DFT results

We ran r2SCAN with HSE06's shift on amorphous Ta79Si16Nb5 oxide (remark: a learned potential made the glass) and found that its calculated Tauc gap is 4.58 eV and its refractive index at 633 nm is 2.000.

When amorphous As24Ga11.5Se64.5 is calculated with r2SCAN+D3 (remark: a learned potential made the glass), the formation energy is -0.172 eV/atom.

When a-Si0.83Zr0.17O1.172N0.552 is calculated with r2SCAN with HSE06's shift (remark: a learned potential made the glass), the calculated Tauc gap is 4.21 eV and the refractive index at 633 nm is 1.764.

When amorphous 66SnO2–18WO3–16GeO2 (mol%) is calculated with r2SCAN meta-GGA (remark: a learned potential made the glass), the static dielectric constant is 11.1.